Calculated properties

crystal & symmetry & case & method & remark & result \\
\hline
ordered Hf0.75Zr0.25Se2 & P1, triclinic & - & LAK & doubtful: it includes the strain energy of another functional's geometry & mixing energy relative to ZrSe2 and HfSe2 in the Pca21 structure 0.100 meV/atom \\
LaIr$_{2}$Zn$_{2}$B & P4/mmm & neutral zinc antisite on the boron site, 24-atom cell & DFT-r2SCAN & - & average outward displacement of the defect's nearest neighbors 0.118 Å; maximum atomic displacement in the host lattice 0.568 Å \\
Cs2AsTe3 & P21/c & neutral As vacancy, 24-atom cell, from the pure elements & DFT-r2SCAN & - & ΔE_f 0.70 eV \\
RbBaBr3 & Pmmn, orthorhombic & (100) surface, t_film = 9.8 Å & DFT-HSE06 & - & CBM depth below vacuum 1.86 eV \\
SrMg2PtSi & I4mm, tetragonal & (100) surface, t_film = 8.8 Å & r2SCAN+D3(BJ) & - & surface energy σ 1.27 J m-2 \\
Zr2TiPdTe8 & - & neutral V_Te (site 6 of 8) in a sheet, supercell size: 36 atoms & DFT-HSE06 & - & calculated largest spacing between adjacent energy levels near the Fermi level 0.307 eV; calculated ε(lowest unoccupied) − ε(highest occupied) 0.138 eV \\
Ti5Ir3 & P4/mmm & - & DFT-r2SCAN & - & density of electronic states g(E) within roughly 0.4 eV on either side of the Fermi level 0.683 states/eV per atom \\
AsSe2 & - & two-dimensional crystal & mBEEF & - & valence band maximum below the vacuum level 5.46 eV \\
ordered Ta0.25Nb0.75W0.75Mo0.25 & R3m, rhombohedral & neutral V_Nb (next to 3 Mo, 6 Nb, 1 Ta and 4 W), supercell size: 32 atoms & WC & - & density of electronic states g(E) within roughly 0.4 eV on either side of the Fermi level 0.773 states/eV per atom \\
CsCrSe2 & R-3m & neutral Cs vacancy, 52-atom cell & RS-DDH & - & calculated largest spacing between adjacent energy levels near the Fermi level 1.321 eV; net spin magnetic moment per cell 38 μB; largest single-site spin moment (m_max) 3.245 μB \\
CsCaInBr6 & P312, trigonal & - & DFT-HSE06 & - & mean atomic volume 41.8 Å³ per atom \\
rhodium monoboride (RhB) & P6_3/mmc, hexagonal & - & PET-OMAD-S (machine-learned potential) & - & ΔE_f -0.44 eV per atom \\
ZrIr2Ni & P4/mmm, tetragonal & - & optB88-vdW & - & density of electronic states g(E) within roughly 0.4 eV on either side of the Fermi level 0.797 states/eV per atom \\
V2GaC & P63/mmc & Au substituting for Ga, 1 in 8 & DFT-PBEsol & - & substitutional energy 0.49 eV \\
Ti3Ru4Al & I4/mmm & - & SOGGA & doubtful: it includes the strain energy of another functional's geometry & ΔE_f -0.75 eV per atom \\
ordered MoVSe3.5Te0.5 & Cm, monoclinic & neutral H_i, supercell size: 24 atoms & DFT-HSE06 & - & net spin magnetic moment per cell 3 μB; largest single-site spin moment (m_max) 1.288 μB \\